Computed values

Task: estimate the LAK + Landauer transport result for an Ru-rich APB in CsCl-structure RuAl, boundary plane (1 0 0), APB vector 1/2[1 -1 1] (remark: the same calculation in r2SCAN missed its lab check on pure metals' clean boundaries).
Answer: resistance-area product 3.93 fΩ m², mean reflection coefficient for electrons 83.2 % and area-normalised Landauer conductance, G/A 0.2115 ×10¹⁵ S/m²

Task: estimate the LAK + Landauer transport result for the asymmetric 52.2° grain boundary (5 -11 3)/(-5 -9 7) (Σ31) in fluorite NiSi2 (remark: the same calculation in r2SCAN missed its lab check on pure metals' clean boundaries).
Answer: resistance-area product 4.19 fΩ m², R̄ (incident from (5 -11 3) grain) 68.5 %, R̄ (incident from (-5 -9 7) grain) 69.6 % and area-normalised Landauer conductance, G/A 0.1648 ×10¹⁵ S/m²